First-principles data

Compound, Symmetry, Method, Remark, Formation enthalpy [eV per atom]
NbTa₃Li₂Na₂Te₈, Cm, DFT-PBEsol, -, -0.6
Sn₂Mn₆CN, C2/m, DFT-HSE06, doubtful: it relaxed to a cell whose proportions differ from the given one's by over 8%, 0.0